Al-doped ZnTe (F-43m, 5.6×10²⁰ cm⁻³, 3.12% of Zn sites substituted), periodic array of neutral dopants, at the undoped r2SCAN+rVV10 lattice, no spin-orbit coupling by HSE06 on r2SCAN geometries (remark: not checked against measurements; the sampled k-points may miss some valleys) → E_F relative to the CB edge (undoped host, equal number of excess electrons, jellium countercharge) 0.612 eV
α-Ga2O3 (R-3c) with Si on 6.25% of the Ga sites (2.6×10²¹ cm⁻³), periodic array of neutral dopants, at the undoped r2SCAN lattice, no spin-orbit coupling by LAK on r2SCAN geometries (remark: not checked against measurements) → E_F − E_C (rigid-band approximation, undoped host at the same electron concentration) 1.784 eV, Fermi-level density of states N(E_F) for the same number of electrons in rigid host bands 3e+21 per eV per cm³